DFT results

| Crystal | Symmetry | System | Theory | Average DOS within approximately ±0.4 eV of the Fermi level [states/eV per atom] | Degree of spin polarisation around E_F [%] | M_tot per cell [μ_B] | Maximum local spin moment [μ_B] |
|---|---|---|---|---|---|---|---|
| tetragonal Cu4Ni3Co | P-4m2 | Cu_Co[0] defect, periodic cell with 32 atoms | DFT-PBEsol | 1.025 | -45.17 | 8.584 | 1.620 |